Simulation summary

According to DFT (r2SCAN), B2 Ba1 Ge1 S6 [P1, #1] has a quadrupole coupling size (Ge) of 12.8 MHz and a highest NQR line (Ge) of 1.98 MHz.

At the DFT (r2SCAN) level, Co1 Cu1 Rh1 Ti1 [Pmmm, #47] shows a quadrupole coupling size (Co) of 42.6 MHz, a highest NQR line (Co) of 8.89 MHz, a field gradient Vzz (Rh) of -7.99 ×10²¹ V/m², a field gradient's asymmetry (Rh) of 0.24, a field gradient Vzz (Cu) of 2.52 ×10²¹ V/m² and a field gradient's asymmetry (Cu) of 0.38.